r2SCAN gives InGa3 [No. 194] an average In Bader charge of 0.20 e and an average Ga Bader charge of -0.07 e.

r2SCAN+rVV10 predicts that Rb2SiOSe2 [No. 12] has an average Rb Bader charge of 0.82 e, an average Si Bader charge of 2.81 e, an average O Bader charge of -1.69 e and an average Se Bader charge of -1.38 e.